Computed values

La2ScRh4Ge3 [C222], Ga substituting for Ge (8-fold site), 1 in 9
functional: HSE
remark: doubtful: it includes the strain energy of another functional's geometry
substitution energy E_sub: 0.3 eV

La2Ag3CuAl4 [P-4m2, tetragonal], Ga-on-Al substitution (Ga_Al) (site 2 of 3), 25% Ga substitution
functional: r²SCAN
mean density of states in a window of roughly ±0.4 eV centred on E_F: 0.572 states/eV per atom

Hg5ZnTe6 [P3m1, trigonal], In-on-Hg substitution (In_Hg) (site 3 of 5), 1 out of 15
functional: vdW-DF2
calculated HOMO-LUMO gap: 0.000 eV

(100)-oriented CaRhBi2 surface [P4/nmm, tetragonal], 9.0-Å-thick slab
functional: rev-vdW-DF2
remark: doubtful: it includes the strain energy of another functional's geometry
surface energy per unit area: 0.6 J m⁻²

C49-TiSi2, Pt-on-Si substitution (Pt_Si) (12-fold site), 1 out of 20
functional: r²SCAN
cell parameter a: 3.558 Å
length of lattice vector b: 13.50 Å
c lattice constant: 3.592 Å
average of the 12 shortest interatomic distances from the doping site: 2.795 Å
volume change per atom: 1.347 %

KTl [Cmce, orthorhombic], neutral interstitial O (O_i), 24-atom supercell, Tl-rich conditions
functional: GGA-PBEsol
formation energy: -2.4 eV

MgAl2Nb6C3 [Cm]
functional: r²SCAN
D_calc: 6.222 g/cm³
mean NN distance: 2.359 Å
cell parameter a: 5.382 Å
length of lattice vector b: 9.323 Å
c lattice constant: 7.367 Å
lattice parameter β (conventional cell): 104.1 degrees

Pb3SnSSe3 [Amm2, orthorhombic], neutral interstitial Se (Se_i), 32-atom cell, chemical potentials of the pure elements
functional: r²SCAN
formation energy: 1.4 eV

BaMgO2 [P3_121, trigonal]
functional: r²SCAN
bulk elastic modulus: 86 GPa

TeOF2 [Pca2_1, orthorhombic]
functional: rVV10
cell parameter a: 5.722 Å
length of lattice vector b: 7.762 Å
c lattice constant: 5.829 Å

HfPtAl [P-62c, hexagonal], Ni-on-Pt substitution (Ni_Pt) (9-fold site), 1 out of 12
functional: OFR2
mean density of states in a window of roughly ±0.4 eV centred on E_F: 0.393 states/eV per atom

AgSeO3 [P2_1/m, monoclinic]
functional: r²SCAN+rVV10
calculated bandgap energy: 0.0 eV